{"formula": "AlTiZr", "sg": "P6_3/mmc", "case": "without spin polarization", "xc": "DFT-r2SCAN", "volumetric mass density [g cm⁻³]": 4.92, "atomization energy per atom [eV atom⁻¹]": 4.97, "N(EF) [per eV per atom]": 0.90}
{"formula": "Mo3Mn2O8", "sg": "P6_3mc", "xc": "DFT-r2SCAN", "volumetric mass density [g cm⁻³]": 5.90, "E_hull (compound itself excluded from the hull) [meV atom⁻¹]": -54, "atomization energy per atom [eV atom⁻¹]": 5.65, "expt.": "density 5.75 g/cm³ (pycnometry)"}
{"formula": "La3Pd2Tl3", "sg": "P-62m", "xc": "r2SCAN+rVV10", "volumetric mass density [g cm⁻³]": 9.75, "E_hull (compound itself excluded from the hull) [meV atom⁻¹]": 32, "atomization energy per atom [eV atom⁻¹]": 4.27, "N(EF) [per eV per atom]": 0.71}
{"formula": "Al7InLuLa7O24", "sg": "P1", "xc": "DFT-r2SCAN", "volumetric mass density [g cm⁻³]": 6.79, "E_hull (compound itself excluded from the hull) [meV atom⁻¹]": 52, "atomization energy per atom [eV atom⁻¹]": 6.66}
{"formula": "KMoP2O8", "sg": "C2/m", "xc": "r2SCAN+U", "volumetric mass density [g cm⁻³]": 3.13}
{"formula": "CdTl2Te2", "sg": "Ibam", "xc": "r2SCAN+rVV10", "volumetric mass density [g cm⁻³]": 7.36, "E_hull (compound itself excluded from the hull) [meV atom⁻¹]": 47, "atomization energy per atom [eV atom⁻¹]": 2.57}
{"formula": "Sc2CSe", "sg": "R-3m", "xc": "DFT-HSE06", "volumetric mass density [g cm⁻³]": 4.63, "E_hull (compound itself excluded from the hull) [meV atom⁻¹]": 8}
{"formula": "Ca7MgZr8B16O48", "sg": "R-3", "xc": "PBE0", "volumetric mass density [g cm⁻³]": 3.67, "E_hull (compound itself excluded from the hull) [meV atom⁻¹]": 18}
{"formula": "Y2PSe", "sg": "I4_1/amd", "xc": "DFT-r2SCAN", "volumetric mass density [g cm⁻³]": 5.11, "E_hull (compound itself excluded from the hull) [meV atom⁻¹]": 18, "atomization energy per atom [eV atom⁻¹]": 5.57, "N(EF) [per eV per atom]": 0.32}
{"formula": "BeZn3S4", "sg": "I-42m", "xc": "DFT-r2SCAN", "volumetric mass density [g cm⁻³]": 3.81, "E_hull (compound itself excluded from the hull) [meV atom⁻¹]": 12, "atomization energy per atom [eV atom⁻¹]": 3.53}
{"formula": "half-Heusler BiCoHf", "sg": "F-43m", "xc": "r2SCAN+rVV10", "volumetric mass density [g cm⁻³]": 12.93, "E_hull (compound itself excluded from the hull) [meV atom⁻¹]": -55, "atomization energy per atom [eV atom⁻¹]": 5.08}
{"formula": "VSe2I2", "sg": "C2/m", "xc": "DFT-r2SCAN", "volumetric mass density [g cm⁻³]": 4.88, "E_hull (compound itself excluded from the hull) [meV atom⁻¹]": 50, "atomization energy per atom [eV atom⁻¹]": 2.96}